Simulation summary

1. AlB2-type YB2: TM E_f -0.6 eV atom⁻¹
2. Nd3SnN in Pm-3m: r²SCAN mean atomic volume 25 Å3/atom
3. Ba6ZrSe2S6 in Fm-3m, no. 225: r²SCAN density ρ 4.079 g cm⁻³, ⟨d_NN⟩ 2.933 angstrom, cell parameter a 12.72 angstrom, average distance from S to the nearest atom 2.650 angstrom, average distance from Se to the nearest atom 3.181 angstrom
4. Ba4Tl3InSb4 in Cm, no. 8: GGA-PBEsol (remark: doubtful) orientationally averaged electronic relative permittivity ε_r,∞ 14.99, isotropically averaged refractive index n(λ → ∞) 3.872
5. TiO2 in C2/m, no. 12: vdW-DF-cx computed energy gap 2.3 eV; vs measured: TiO2 (anatase, I41/amd): band gap = 3.25 eV
6. ordered GaAs0.5P0.5 in P-4m2, no. 115, (3,3) superlattice: PBEsol+D3(BJ) computed energy gap 1.1 eV; vs measured: GaAs0.5P0.5 (alloy, F-43m): band gap = 2.05 eV
7. tetragonal SiS2 in I-42d, +1.6% biaxial strain in the (001) plane: GGA-PBEsol min. optical phonon freq. at Γ (imag. as negative) 113.3 cm⁻¹, average lattice thermal conductivity at 300 K 10.96 W m⁻¹ K⁻¹, lattice thermal conductivity perpendicular to the c axis at 300 K 10.28 W m⁻¹ K⁻¹, c-axis lattice thermal conductivity at 300 K 12.31 W m⁻¹ K⁻¹, κ_l,avg (300 K, no isotope scattering) 11.12 W m⁻¹ K⁻¹
8. RaSrSTe in R3m, no. 160, +3% strain applied along the [0001] axis: GGA-PBEsol min. optical phonon freq. at Γ (imag. as negative) 64.63 cm⁻¹, orientationally averaged electronic relative permittivity ε_r,∞ 5.689, isotropically averaged refractive index n(λ → ∞) 2.385, birefringence (n_e − n_o) 0.014
9. LuAg2In in Fm-3m, no. 225: r²SCAN electron-phonon coupling constant λ 0.364, electron MFP at 300 K 9.082 nm
10. ScIn2N3 in P-3m1, no. 164: GGA-PBEsol computed E_g (direct) 1.216 eV
11. NaIrS2 in P-3m1: HSE06 computed energy gap 2.2 eV
12. ordered Sn0.2Si0.8C in I-4, no. 82: PET-OMAD-S (machine-learned potential) Hill shear modulus 143.8 GPa, polycrystalline Young's modulus (Hill) 346.7 GPa, C11 357.6 GPa, C12 98.01 GPa, C13 130.5 GPa, C33 331.6 GPa